Simulation summary

Q: What does HSE06 give for C in place of O near the interface of amorphous SiO2 atop amorphous InGaZnO4 in model 2 (a-SiO2 side of interface 1, d = 1.7 Å) (remark: one site in one model; includes a wider rearrangement of the stack; an unsure charge correction; this method missed its lab check)?
A: The transition level above valence band of amorphous InGaZnO4 (+4/+1) is 1.97 eV.